hexagonal vanadium(IV) sulfide (space group P-6m2), in the unit cell of MoS₂
functional: rev-vdW-DF2
power reflection coefficient at 589 nm: 41.89 %
index of refraction at 589 nm: 3.363
absorption index k at 589 nm: 2.028
index of refraction at 193 nm: 1.138
absorption index k at 193 nm: 1.598

tetragonal magnesium bismuth oxide MgBi₂O₆ (space group P4₂/mnm), -1% biaxial strain parallel to (001)
functional: DFT (PBEsol)
power reflection coefficient at 589 nm: 22.06 %
index of refraction at 589 nm: 2.630
absorption index k at 589 nm: 0.566
index of refraction at 193 nm: 2.197
absorption index k at 193 nm: 0.723

hexagonal AlB₃N₃As (space group P-6m2)
functional: rev-vdW-DF2
power reflection coefficient at 589 nm: 27.57 %
index of refraction at 589 nm: 3.102
absorption index k at 589 nm: 0.552
index of refraction at 193 nm: 2.220
absorption index k at 193 nm: 1.891

tetragonal Nb-Ru compound Nb₂Ru (space group I4/mmm)
functional: DFT (PBEsol)
power reflection coefficient at 589 nm: 60.79 %
index of refraction at 589 nm: 4.217
absorption index k at 589 nm: 3.975
index of refraction at 193 nm: 1.006
absorption index k at 193 nm: 2.844

Ta2VO6 (space group P42/mnm), +3% biaxial strain in the (001) plane, other dimensions held
functional: DFT (PBEsol)
remark: not the ground state
power reflection coefficient at 589 nm: 14.74 %
index of refraction at 589 nm: 2.013
absorption index k at 589 nm: 0.605
index of refraction at 193 nm: 1.940
absorption index k at 193 nm: 1.422

AuIn2SnBi (space group P3m1)
functional: AM05
power reflection coefficient at 589 nm: 79.93 %
index of refraction at 589 nm: 1.453
absorption index k at 589 nm: 4.790
index of refraction at 193 nm: 0.540
absorption index k at 193 nm: 1.778

tetragonal Ti-Fe-Sn compound Ti₃Fe₄Sn (space group P4/mmm), in the unit cell of Ti₃Fe₄Ga
functional: mBEEF
power reflection coefficient at 589 nm: 55.28 %
index of refraction at 589 nm: 5.335
absorption index k at 589 nm: 2.754
index of refraction at 193 nm: 1.321
absorption index k at 193 nm: 2.567

TaZrTi2O8 (space group P422)
functional: DFT (PBEsol)
power reflection coefficient at 589 nm: 19.07 %
index of refraction at 589 nm: 2.547
absorption index k at 589 nm: 0.084
index of refraction at 193 nm: 2.604
absorption index k at 193 nm: 1.784

orthorhombic Ca-In-Sn compound CaInSn₄ (space group Immm)
functional: r2SCAN meta-GGA
power reflection coefficient at 589 nm: 72.88 %
index of refraction at 589 nm: 2.317
absorption index k at 589 nm: 4.813
index of refraction at 193 nm: 0.491
absorption index k at 193 nm: 2.083

tetragonal mercury copper sulfide HgCu₄S₅ (space group I-4)
functional: vdW-DF2
power reflection coefficient at 589 nm: 52.50 %
index of refraction at 589 nm: 0.406
absorption index k at 589 nm: 1.202
index of refraction at 193 nm: 2.045
absorption index k at 193 nm: 1.779

Mg4HfAg5 (space group P4/mmm)
functional: TM
power reflection coefficient at 589 nm: 62.84 %
index of refraction at 589 nm: 2.366
absorption index k at 589 nm: 3.761
index of refraction at 193 nm: 0.853
absorption index k at 193 nm: 1.386

monoclinic InAl₂GaAs₂Bi₂ (space group Cm), in the unit cell of InAl₂GaAs₂Sb₂
functional: DFT (PBEsol)
power reflection coefficient at 589 nm: 44.36 %
index of refraction at 589 nm: 4.553
absorption index k at 589 nm: 1.376
index of refraction at 193 nm: 0.891
absorption index k at 193 nm: 2.337

tetragonal Mn-Pt-In compound MnPt₆In (space group P4/mmm)
functional: DFT (PBEsol)
power reflection coefficient at 589 nm: 62.49 %
index of refraction at 589 nm: 3.874
absorption index k at 589 nm: 4.191
index of refraction at 193 nm: 1.797
absorption index k at 193 nm: 1.729

hexagonal W-Au compound WAu₅ (space group P-62m), -1.2% biaxial strain parallel to (0001)
functional: DFT (PBEsol)
power reflection coefficient at 589 nm: 49.68 %
index of refraction at 589 nm: 3.460
absorption index k at 589 nm: 2.759
index of refraction at 193 nm: 1.405
absorption index k at 193 nm: 2.018

tetragonal Co-Ru-Cu compound CoRu₃Cu₄ (space group P4mm)
functional: r2SCAN meta-GGA
power reflection coefficient at 589 nm: 69.79 %
index of refraction at 589 nm: 3.499
index of refraction at 193 nm: 1.012

orthorhombic strontium tin zinc antimonide SrSnZnSb₂ (space group Cmc2₁)
functional: r2SCAN meta-GGA
power reflection coefficient at 589 nm: 48.72 %
index of refraction at 589 nm: 3.795
absorption index k at 589 nm: 2.571
index of refraction at 193 nm: 0.621
absorption index k at 193 nm: 2.082

tetragonal cadmium hafnium fluoride CdHfF₆ (space group P4/mmm), -1.5% biaxial strain parallel to (001)
functional: r2SCAN meta-GGA
remark: doubtful: differences from other cells or methods may come from unequal k-meshes, smearings or other settings
power reflection coefficient at 589 nm: 2.585 %
index of refraction at 589 nm: 1.383
absorption index k at 589 nm: 0.002

tetragonal Na₂SnCl₄I₂ (space group I4/mmm)
functional: r2SCAN meta-GGA
power reflection coefficient at 589 nm: 11.36 %
index of refraction at 589 nm: 2.017
absorption index k at 589 nm: 0.006
index of refraction at 193 nm: 2.165
absorption index k at 193 nm: 1.291

orthorhombic Ti₃Ir₂PdGaAl₂ (space group Amm2)
functional: LAK
power reflection coefficient at 589 nm: 54.19 %
index of refraction at 589 nm: 3.499
absorption index k at 589 nm: 3.211
index of refraction at 193 nm: 1.379
absorption index k at 193 nm: 2.173

monoclinic hafnium sulfide Hf₂S₃ (space group C2/m)
functional: r2SCAN meta-GGA
power reflection coefficient at 589 nm: 45.59 %
index of refraction at 589 nm: 1.311
absorption index k at 589 nm: 2.073
index of refraction at 193 nm: 2.348
absorption index k at 193 nm: 1.631

tetragonal tantalum molybdenum nitride TaMoN (space group P4/nmm), +2% axial strain in the [001] direction
functional: rSCAN
power reflection coefficient at 589 nm: 51.41 %
index of refraction at 589 nm: 3.628
absorption index k at 589 nm: 2.906
index of refraction at 193 nm: 1.488
absorption index k at 193 nm: 2.649

trigonal scandium titanium nitride Sc₂Ti₃N₄ (space group P-3m1)
functional: r2SCAN meta-GGA
power reflection coefficient at 589 nm: 32.88 %
index of refraction at 589 nm: 2.141
absorption index k at 589 nm: 1.701
index of refraction at 193 nm: 2.090
absorption index k at 193 nm: 1.653

Ca2HfNbSe6 (space group P4/mmm)
functional: r2SCAN meta-GGA
power reflection coefficient at 589 nm: 45.48 %
index of refraction at 589 nm: 2.731
absorption index k at 589 nm: 2.473
index of refraction at 193 nm: 1.853
absorption index k at 193 nm: 1.284

T′-lanthanum copper oxide, shear strain of +3.6% between the [001] and [110] directions
functional: DFT (PBEsol)
power reflection coefficient at 589 nm: 9.854 %
index of refraction at 589 nm: 1.873
absorption index k at 589 nm: 0.237
index of refraction at 193 nm: 2.338
absorption index k at 193 nm: 1.168